compound	space group	case	functional	remark	result
InAlSi2S6	P1	-	r2SCAN	-	magnetic moment per atom 0.00 Bohr magnetons per atom
V$_{2}$Fe$_{4}$BeSi	P4/mmm, No. 123	double counting: fixed, bands: pbesol, kelvin: 600	PBEsol+DMFT at 600 K with a fixed double counting	-	relative DMFT spectral weight of the magnetic ions at the poorer gap edge (taken as 0 for no gap or a gap set by a wide band) 0.00 %
Fe$_{4}$Si$_{5}$O$_{5}$(PO$_{4}$)(P$_{2}$O$_{7}$)$_{5}$	P1, No. 1	($\bar{1}$11)-oriented surface	r2SCAN+U	perhaps lowered by a distortion	γ$_{surf}$ 1.10 J/m2
NbMoSn$_{2}$	P2/c, No. 13	-	r2SCAN	-	cell volume per atom 21.0 Å^3/atom
TcNi$_{2}$B$_{2}$	Pmmm, No. 47	-	r2SCAN	-	cell volume per atom 9.1 Å^3/atom
AlSnO$_{2}$	P$\bar{3}$, No. 147	-	r2SCAN+rVV10	-	E$_{f}$ -2.38 eV atom⁻¹
MnGeSi$_{2}$N$_{5}$	Cm, No. 8	-	r2SCAN+rVV10	-	max. atomic moment 2.96 μ_B; saturation magnetic polarisation J$_{s}$ 0.00 T; energy change from FM to the most stable non-FM ordering -368 meV per magnetic atom
GaMoO$_{3}$	R$\bar{3}$, No. 148	-	HSE06	-	magnetic moment per atom 0.60 Bohr magnetons per atom